Task: estimate the transition-state theory on rev-vdW-DF2//r²SCAN+rVV10 result for the reaction [C4H9S]* + Ru(tmm)(CO)3 → [C4H9S]Ru(tmm)(CO)2* + CO (Ru(tmm)(CO)3 = tricarbonyl(trimethylenemethane)ruthenium) at a full inhibitor layer of diethyl sulfide (bound by Et2S → C4H9S* + ½ H2; 2.7 per nm²) on bare Cu(111) (1.48 nm² cell, gas at 10 Pa) (remark: not checked against measurements; an unconfirmed saddle; the separated products may be too high; with estimated vibrations).
Answer: common logarithm of the net per-site reaction rate in s⁻¹ at 150 °C, competition from other reactions ignored -16.5, common logarithm of the net per-site reaction rate in s⁻¹ at 250 °C, competition from other reactions ignored -13.5 and common logarithm of the net per-site reaction rate in s⁻¹ at 350 °C, competition from other reactions ignored -11.4

Task: estimate the RPBE result for P at the symmetric tilt GB in hcp Ru with boundary plane (11-24) and tilt axis [1-100] (number of solute atoms per unit GB area = 1.55 nm⁻²) (remark: the same calculation in r2SCAN missed its lab check).
Answer: ΔE<sub>seg</sub> of the lowest-energy segregation site vs. the most stable bulk Ru site (negative = favourable) -2.13 eV

Q: What does HSE06 on r²SCAN geometries give for a Ga atom (neighbours O at 1.86, 1.86, 1.95 and 1.98 Å; nearest metal Ga at 2.81 Å; 1.9 Å from the defect) at an O vacancy (charge +1; the missing O was bonded to 3 Ga; nearest metals Ga at 1.8 Å, Ga at 1.9 Å, Ga at 2.7 Å, Ga at 3.4 Å and Zn at 3.4 Å) in amorphous Ga-Zn oxide (Ga:Zn = 2:1) (remark: a learned potential made the glass; this form is never the stable one in HSE06)?
A: The s contribution to the local spin moment in the PAW sphere is 0.057 electrons, the p-orbital spin population in the atom's PAW sphere is 0.050 electrons and the on-site d spin population (PAW sphere) is 0.013 electrons.

Q: What does r2SCAN give for H at a vacancy trap on the Al sublattice of Al<sub>3</sub>Nb in I4/mmm, tetragonal (lowest-energy V_Al site, H coordination: 2 Nb + 2 Al, incl. E<sub>f</sub>(V_Al), μ_H from H<sub>2</sub>(g), μ_Al from pure Al) (remark: not checked against measurements; it has a very soft mode at the vacancy, so its vibrations are rough)?
A: The zero-point-corrected energy of solution ΔE<sub>sol</sub> is 2.07 eV.

Q: What does LAK on r²SCAN geometries give for a Zn atom (neighbours O at 1.93, 2.03, 2.05 and 2.10 Å; H at 1.76 Å; nearest metal In at 3.02 Å; 1.76 Å from the defect) at interstitial H (charge 0; as H on metal; nearest metals Zn at 1.8 Å, Zn at 1.8 Å, In at 3.0 Å, In at 3.1 Å and Zn at 3.2 Å) in amorphous In-Zn mixed oxide with a molar In-to-Zn ratio of 1:2 (remark: a learned potential made the glass; the structure isn't a minimum in HSE06; the isotropic part lacks core polarization; this form is never the stable one in HSE06)?
A: The isotropic part of the ⁶⁷Zn hyperfine interaction is -35.7 MHz, the smallest-magnitude ⁶⁷Zn A-tensor principal component is -20.9 MHz, the intermediate-magnitude principal value of the ⁶⁷Zn hyperfine tensor is -34.5 MHz and the ⁶⁷Zn HFC tensor principal value of greatest magnitude is -51.8 MHz.

Q: What does HSE06 give for the V<sub>O</sub>–V<sub>Ti</sub> complex in tetragonal TiSrO<sub>3</sub> (charge -1, spin 1/2, on the O site with 4 Sr and 2 Ti at a mean 2.49 Å, about C1 symmetry, nucleus: Sr with 11 O at 2.51 to 2.84 Å, 2.51 Å from the atom with the most spin) (remark: this charge is never the stable one; some of the distortion may be the host's own; the isotropic part lacks core polarization)?
A: The ⁸⁷Sr principal hyperfine coupling constant of smallest magnitude is 2.29 MHz, the intermediate-magnitude principal value of the ⁸⁷Sr hyperfine tensor is 2.81 MHz and the ⁸⁷Sr A-tensor principal value A<sub>3</sub> (ordered by increasing magnitude) is 2.96 MHz.

Task: estimate the r²SCAN+rVV10 result for CH3CH2SH on clean Pt(111) (adsorbed as the whole molecule, 0.94 per square nanometre).
Answer: surface deformation energy 0.09 eV, adsorbate deformation energy 0.05 eV, adsorbate-surface interaction energy relative to the deformed fragments -1.86 eV and nonlocal correlation contribution to the adsorption energy (dispersion) -0.42 eV

Task: estimate the PBEsol result for wurtzite AlN containing 16.7 at.% lanthanum relative to total cations ((0001)-oriented film at -2% biaxial strain, single Al<sub>40</sub>La<sub>8</sub>N<sub>48</sub> special quasirandom structure) (remark: the same calculation in HSE06 missed its lab check).
Answer: computed band gap (counting any defect levels) 2.2 eV

Q: What does PBEsol give for rock salt-type Al<sub>0.75</sub>Sc<sub>0.25</sub>N:In (8.33% of cations) (cell and ions relaxed to zero stress, single Al<sub>32</sub>Sc<sub>12</sub>In<sub>4</sub>N<sub>48</sub> SQS cell) (remark: the same calculation in r2SCAN+rVV10 missed its lab check)?
A: The energy referenced to the wurtzite polymorph is 140.6 meV per formula unit.

Q: What does r²SCAN+rVV10 on rev-vdW-DF2 geometries give for an ordered monolayer of the thiol C6H5F9S (R-SH → RS* + H*, R = 1H,1H,2H,2H-perfluorohexyl, H* on a surface anion) on bare (0001) surface of α-Al<sub>2</sub>O<sub>3</sub> (2.56 × 10¹⁴ molecules/cm², 1 per cell) (remark: this kind of calculation missed its lab check; such changes were mostly too negative)?
A: The surface-dipole contribution to the work function change on coating (vacuum-level step, no band bending) is 0.22 eV.

Q: What does HISS give for nitrogen incorporated in place of oxygen in a low-density amorphous InGaZnO<sub>4</sub> network (mass density 5.24 g/cm³) (O site, d(O–Zn) = 2.02, 2.04 Å and d(O–In) = 2.22, 2.23 Å in the pristine structure) (remark: a learned potential made the glass; not checked against measurements, and a related check on crystals missed; a single hole may be bound too weakly; one site in one model; includes a lasting rearrangement of the glass)?
A: The (0/+) CTL below the CBM is 1.56 eV and the (0/+) CTL above the VBM is 1.97 eV.

Task: estimate the ωB97M-V//ωB97X-D3(BJ) result for the gas-phase reaction RhCl(OH)⁻ → RhCl + OH⁻ (remark: not checked against measurements).
Answer: energy change on dissociation at 0 K 3.83 eV